crystal	symmetry	theory	formation energy per atom [eV atom⁻¹]
scandium indium molybdenum oxide ScInMo2O8	P-3m1	r2SCAN+U	-2.25
Ni-Ir-Zn compound NiIr5Zn6	Cmmm	r2SCAN meta-GGA	-0.20